According to PBE0-D3(BJ) on r2SCAN+rVV10 geometries, the reaction Al-O + HCl → Al-Cl + H-O of one molecule with one Al-O bond in non-crystalline Zr2Al2O7 (at one 2.08 Å bond picked as typical, with the attacked Al bonded to 5 O, and the leaving O to 2 Al and 2 Zr at angles of 91°, 94° and 109° to the bond) (remark: a learned potential made the glass; the molecule falls apart with no barrier) has a calculated product-state energy gap of the cell at the Gamma point of 6.33 eV. At the r²SCAN level, a Zn atom (bonded to 4 O; 3.62 Å from the defect) at an O vacancy (charge 0; the missing O was bonded to 1 In and 2 Zn; nearest metals Zn at 1.6 Å, Zn at 1.6 Å, In at 1.9 Å, Zn at 3.3 Å and Zn at 3.4 Å) in amorphous ternary oxide containing indium and zinc in a mole ratio of 1 to 2 (remark: such values missed their lab check; a learned potential made the glass) shows a ⁶⁷Zn quadrupolar coupling constant C_Q of 16.2 MHz and an asymmetry parameter η of the electric field gradient tensor of 0.88. According to r²SCAN, a regular As-As bond with added O near the interface of Al2O3 on As-terminated GaAs(001) (1.0 Å into the GaAs from interface 1, the upper As-terminated (001) face of GaAs against Al2O3) (remark: one site in one model; one charge is only metastable; the passivant doesn't stay bonded at the defect; the defect moves or rebonds away from this site; includes a wider rearrangement of the stack; the same calculation in HSE06 missed its lab check) has a +2/0 CTL relative to the GaAs VBM of -0.39 eV, a +1/0 CTL relative to the GaAs VBM of -0.94 eV, a 0/-1 CTL relative to the GaAs VBM of 0.87 eV and a -1/-2 CTL relative to the GaAs VBM of -0.07 eV. According to r²SCAN, Ti_Mo in molybdenum monocarbide (MoC) (P-6m2) (remark: not checked against measurements) has a Ti impurity formation energy, referenced to bulk Ti and bulk Mo of -0.03 eV. At the HSE level, Zn on Y's site in cubic Y2O3 (Ia-3) (on the Y site with 6 O neighbours at a mean 2.28 Å, net spin 1 μB at charge -2 and 0 μB at charge -3) (remark: it has rearranged away from the named sites; one charge is never the lowest (negative U); the host also self-traps holes; such energies were too low in their lab check) shows a vertical optical emission energy, defect to valence band, charge -3 before capture of 3.68 eV. At the binary-encounter-Bethe (BEB) theory on G0W0 levels//ωB97X-D3(BJ) level, gaseous CoCl2(NH2) (name: amidodichlorocobalt) (remark: not checked against measurements) shows a total electron-impact ionization cross section at 100 eV of 12.3 Å², a total electron-impact ionization cross section at 200 eV of 10.3 Å², a total electron-impact ionization cross section at 500 eV of 6.38 Å² and a total electron-impact ionization cross section at 1000 eV of 3.97 Å². At the optB88-vdW//rev-vdW-DF2 level, the reaction Ru(tmm)(CO)3* → Ru(tmm)(CO)2* + CO* on Ru(0001) precovered with 7.5 CO per nm² (1.59 nm² cell, tmm: trimethylenemethane) (remark: the same calculation in rev-vdW-DF2 missed its lab check on clean surfaces' barriers; an earlier saddle may be higher; the clean surface's value is doubtful) shows a change in transition-state energy from the clean surface, with both energies relative to the gas of 0.75 eV. According to G0W0 from r2SCAN + r2SCAN relaxation energies, Ce_Sc in cubic scandium sesquioxide (Ia-3) (on the 8a site with 6 O neighbours at a mean 2.12 Å) (remark: less sure for a partly filled d or f shell; the host's gap may be too narrow; not converged with the cell's size; not checked against measurements) has a (+1/0) defect level above the top of the valence band of 3.58 eV. At the GGA-PBEsol level, a single Sn adatom on bare GaN(10-10) (remark: the same calculation in r2SCAN+rVV10 missed its lab check on barriers) shows an adatom migration barrier for hopping in the most favorable direction of 0.373 eV and a hopping diffusion barrier along the second easiest direction of 1.421 eV. According to rev-vdW-DF2, H(ads) on NbSi2(10-12) (Si termination, SiCl precoverage 3.9 nm⁻²) (1.53 nm² cell) (remark: this method missed its lab check on clean surfaces) has a formation energy w.r.t. H2 gas of -0.08 eV and a change in adsorption energy relative to the clean surface (positive = weaker binding) of 0.37 eV. According to r²SCAN, Mg on C's site next to a vacancy of C in C (Fd-3m) (net spin 0 μB at charge 0 and 1 μB at charge -1, in a metastable form at charge -1) (remark: may be a broken-symmetry spin state; such energies were too low in their lab check) has a vertical emission energy for radiative electron capture at charge state 0 of 2.40 eV, a vertical defect-to-conduction-band transition energy, initial charge -1 of 2.60 eV, a vertical optical emission energy, defect to valence band, charge -1 before capture of 1.76 eV and a vertical photoionisation energy for hole release from charge state 0 of 1.96 eV. At the HSE06 ΔSCF on r2SCAN+rVV10 geometries level, a Zn atom (in HOZn; bonded to O, and to 2 O of the surface) of the adsorbed product of the step O-ZnEt* + H2O → O-Zn(OH)* + C2H6 (earlier: ZnEt2 binds at O-H and loses Et as C2H6) on hydroxylated rutile SnO2(110), with 4.7 terminal OH and 4.7 bridging OH per nm² (coverage 0.78 per nm²) (remark: not checked against measurements; the product may have lower forms) shows a Zn 2p3/2 BE shift referenced to Zn bonded to 2 C in the free diethylzinc molecule of -0.79 eV. According to r²SCAN, a Zn atom (bonded to 4 O; 3.00 Å from the defect) at an O vacancy with one H 3.4 Å away (charge -1; as H on metal; the missing O was bonded to 3 In and 1 Zn; the metals nearest to the vacant site are In at 1.7 Å, Zn at 2.0 Å, Zn at 2.2 Å, Zn at 2.7 Å and Zn at 3.0 Å) in amorphous ternary oxide containing indium and zinc in a mole ratio of 1 to 3 (remark: not checked against measurements; a learned potential made the glass; it may ionize in a larger cell; metals trap two of the electrons, and in HSE06 such forms are almost never as stable as charge +1; without the cell's charged background, about 0.2 eV higher per unit of positive charge; with the core hole its sign may differ) has a ΔEB(Zn 1s, initial state) with respect to the pristine-film Zn average of 0.25 eV and an initial-state Zn 1s core-level binding energy shift relative to the same atom in the defect-free structure of 0.18 eV. According to ωB97M-V/C-PCM//B3LYP-D4, SiF3-H Si-H oxidation by H2O2 with HCl, aqueous (3 further explicit waters, etchant at 1 mol/L, its parts already together, multistep oxidation) (remark: this method missed its lab check; the change with temperature is unreliable) has a log10 of the pseudo-first-order Eyring rate constant per bond in s⁻¹ at 80 °C and 1 mol/L preassociated etchant of -4.5. According to harmonic transition-state theory on r2SCAN+rVV10//rev-vdW-DF2, the reaction Rh(Me-amd)(CO)2* → Rh(Me-amd)(CO)* + CO* on Rh(111) precovered with 11.4 Al per nm² (1.57 nm² cell, Me-amd: N,N'-dimethylacetamidinate) (remark: the same calculation in rev-vdW-DF2 missed its lab check on clean surfaces' barriers; the surface itself rearranges; the layer rearranges into a higher form than its reference, and a lower one may exist; an adsorbed state may be short-lived; it may split as it lands; the layer has a lower arrangement that the search missed; the barrier may be far too high, as the path may not begin at the reactant's lowest pose; the search may have missed a lower arrangement of the layer; only an estimate, as no saddle converged; the slab's lower magnetic state isn't used; may be too fast, as any rise to the separated fragments isn't counted) has a log10(k1/s⁻¹), forward step, T = 200 °C of 7.1, a log10(k1/s⁻¹), forward step, T = 300 °C of 8.0 and a log10(k1/s⁻¹), forward step, T = 400 °C of 8.7. At the HSE06 on r2SCAN+rVV10 geometries level, tetragonal (P42/nmc) HfO2 with Sr on 6.25% of the cation sites and compensating vacancies on 3.12% of the O sites, with the dopants filling adjacent cation planes in turn, normal to the polar phase's c axis (stress-free, Hf30Sr2O62 cell) (remark: not checked against measurements; the tetragonal cell is distorted, and is tetragonal only on average) shows a calculated electronic band gap (counting any defect levels) of 5.78 eV.